First-principles data

## BaMg₉Al₃ (P1̄, triclinic), neutral vacancy on the Al sublattice (next to 10 Mg), 26-atom cell, μ_i = μ_i(pure element)
r²SCAN+SOC results
remark: doubtful: it includes the strain energy of another functional's geometry
formation energy: 0.9 eV

## YScN2 (Pmm2), neutral Sc vacancy (site 2 of 4), 32-atom cell
N12-SX results
remark: doubtful: the moment doesn't fit the electron count, so bands are partly filled on this k-mesh
calculated widest gap near the Fermi level: 0.510 eV
calculated gap between filled and empty levels: 0.000 eV
net spin moment of the cell: 1.75 μB
largest spin moment on one atom: 0.418 μB